Simulation summary

Ga<sub>2</sub>AlZnBa (Imm2) by LDA => formation energy -0.42 eV per atom